Calculated properties

* (0001) I2 stacking fault in random hcp Ru0.667Ir0.333, without segregation: RPBE on r²SCAN geometries (remark: the same calculation in r2SCAN missed its lab check) fault energy per unit area 370 mJ/m²
* hexagonal AlN (aluminum nitride) (space group P6_3mc, no. 186), IDB* inversion domain boundary on (10-10): LDA on r²SCAN geometries (remark: not checked against measurements) planar fault energy 265 mJ/m²
* the I2 stacking fault on (0001) in a random hcp Ru0.833Mo0.167 alloy, without segregation: RPBE on r²SCAN geometries (remark: the same calculation in r2SCAN missed its lab check) fault energy per unit area 484 mJ/m²
* cubic AlSb (aluminum antimonide) (space group F-43m, no. 216), coherent twin interface on the (111) plane, a rotation twin, under 3% compressive strain along the plane's normal, counting the work against that constant stress: HSE06 on r²SCAN geometries (remark: not checked against measurements) planar fault energy 17.7 mJ/m²